| Crystal | Space group | System | Functional | Remark | Result |
|---|---|---|---|---|---|
| MgAl2O4 spinel | Fd-3m | As(Mg) | r²SCAN with HSE06 band edges | an unsure finite-size correction; such peaks were too low in GaN | free-to-bound emission peak (radiative electron capture, initial q = +3) 2.10 eV |
| Cl on Se's site in free-standing monolayer 1T-ZrSe2 | - | - | rev-vdW-DF2 | depends on the cell's size; not checked against measurements | E_f(q = 0), Cl2 gas and solid Se references -1.00 eV |
| Si32P4O74 model of phosphosilicate glass with one phosphorus atom per eight silicon atoms | - | reaction P-O + HCl → P-Cl + H-O of one molecule with one P-O bond, at a representative 1.56 Å P–O bond, attacked P coordinated by 4 O, leaving O by 1 P and 1 Si, P–O–Si angle 144° | r²SCAN+rVV10 | the glass is a bond-switching model; the highest of 2 saddles; a higher saddle may lie on the way | theoretical Eg (Γ point, TS) 5.17 eV |
| NHNH adsorbed on Cu(111) | - | - | optB88-vdW//rev-vdW-DF2 | the same calculation in rev-vdW-DF2 missed its lab check | adsorption energy E_ads (negative = bound) -0.91 eV; formation energy relative to NH3(g) and H2(g) 2.27 eV |
| Mg-doped polar orthorhombic Hf0.5Zr0.5O2 (Pca2₁) with Mg on 3.12% of cation sites and charge-compensating vacancies on 1.56% of O sites | - | ε_biax = +1%, (001) film, one Zr16Hf15MgO63 SQS, monodomain, axes: 1 long, 3 along P (P = 0 in fluorite) | r²SCAN+rVV10 | not checked against measurements | effective piezoelectric coefficient d33,f of a clamped film along the film normal -4.47 pm/V |
| Ga2O3 in the amorphous state | - | O atom (bonded to 3 Ga; 3.60 Å from the defect) at an O vacancy holding two H (charge +2; as one H on metal and a hydroxyl; the missing O was bonded to 3 Ga; nearest metals Ga at 1.8 Å, Ga at 1.8 Å, Ga at 2.6 Å, Ga at 3.1 Å and Ga at 3.5 Å) | LAK on r²SCAN geometries | such values missed their lab check; a learned potential made the glass | oxygen-17 quadrupolar coupling C_Q 5.62 MHz |
| the gas-phase reaction Al(CH3CH(CH2)CH3)2I → Al(CH3CH(CH2)CH3)(CH3CHCH2)I + CH3 | - | - | ωB97M(2)//PBE0-D3(BJ) | not checked against measurements | molar enthalpy of reaction at 298 K 332.2 kJ/mol |
| model 2 of the amorphous SiO2/amorphous InGaZnO4 heterostructure | - | O atom (bonded to 2 Si at 1.67 to 1.72 Å and 1 In at 2.28 Å; 4.9 Å from the defect's centre; 1.8 Å into the amorphous SiO2 from the interface) at an O vacancy (charge +2; 0.4 Å into the amorphous SiO2 from the interface) in a stack | PBEsol ΔSCF on HSE06 geometries | atoms' shifts narrowly missed their lab check; one small model of the interface; includes a wider rearrangement of the stack | ΔEB(O 1s) relative to the same atom in the defect-free system 1.35 eV; initial-state component of the O 1s CLS vs. the same atom in the defect-free cell 1.80 eV; final-state relaxation contribution to the O 1s BE shift vs. the same atom with no defect -0.45 eV |
| Heusler ScCu2In | Fm-3m | r2SCAN structure | r²SCAN+SOC + Boltzmann transport with a constant mean free path | the same calculation in r2SCAN missed its lab check; the mean Hall coefficient's sign depends on the scattering that is assumed | normal Hall coefficient at 295 K (low field, negative for n-type conduction) 1.59 ×10⁻¹⁰ m³/C |
| Si | Fd-3m | Mg on an interstitial site at the 90° Lomer dislocation, Burgers vector 1/2⟨110⟩, line along ⟨110⟩, glide plane (001), core structure: 5/7 ring, one defect per 15.4 Å of line | DFT (r2SCAN) | the crystal between the cell's cores is strongly sheared | nearest-neighbor distance of Mg at the dislocation core, charge state +1 2.76 Å; Löwdin charge on Mg at the dislocation core in charge state +1 1.43 e; Hirshfeld moment on the Mg atom at the dislocation core (q = +1) 0.12 Bohr magnetons; distance from the dislocation core center to the most stable site, q = +1 1.2 Å; percentage excess in Voronoi volume, in the pristine core, at its preferred site in charge state +1 9.2 % |
| Cp overlayer on the (110) face of tungsten | - | cell cross-section 1.78 nm^2 | r²SCAN+rVV10//rev-vdW-DF2 | not checked against measurements; a forced packing, past saturation | adsorbate formation energy averaged over the layer, 4.5 nm⁻², with chemical potentials set by CH4(g) and H2(g) 5.00 eV |
| the second transition state in the aqueous cleavage of the Si-N bond of Si(NH2)(OH)2-NH2 (a cluster model of silicon nitride) by HF | - | 3 further explicit waters, etchant at 1 mol/L, associative path; at this point: Si-N breaks | ωB97M-V/SMD//B3LYP-D4 | - | Si–N(leaving group) Wiberg bond index 0.09; IAO charge on the central Si atom 1.94 e; leaving N atom charge (IAO) -0.86 e |